Calculated properties

L12 Ni₃Pt(111) slab (Pm-3m), 6.2 Å thin film by DFT (PBEsol) => density of electronic states g(E) within roughly 0.2 eV on either side of the Fermi level 1.836 states/eV per atom, near-E_F spin polarization -72.18 %, largest on-site spin moment 0.765 μ_B
HfZr₂N₃ (P-3m1), neutral Nᵢ, 24-atom cell, μ_i = μ_i(pure element) by PET-OMat-S (machine-learned potential) => E_form 2.9 eV
In4GaSb5 (R3m), (11-20) surface, 6.8 Å film by PET-OMAD-S (machine-learned potential) => E_surf 0.4 J/m2
CuInSSe(11-20) slab (R3m), 4.0 Å thin film by PET-MAD-S 1.6 (machine-learned potential) => E_surf 0.3 J/m2
Al6C3N2 (R-3m), Si substituting for N, 1 in 6 by DFT (PBE) (remark: doubtful: the moment doesn't fit the electron count, so bands are partly filled on this k-mesh) => total spin magnetic moment of the cell 0.753 μ_B, largest on-site spin moment 0.085 μ_B
GaSe (gallium monoselenide), Si_Ga in a sheet, 1/18 substitution by MACE-MPA-0 (machine-learned potential) => ΔE_sub 0.8 eV
ZrSi₂N₄ (Pm), O_N (site 3 of 8), doped with 6.25% oxygen by DFT (PBE) => total spin magnetic moment of the cell 1 μ_B, largest on-site spin moment 0.116 μ_B
Sc2InGaO6 (R3), Si substituting for Ga, 1 in 4 by PET-OMat-S (machine-learned potential) => ΔE_sub -1.4 eV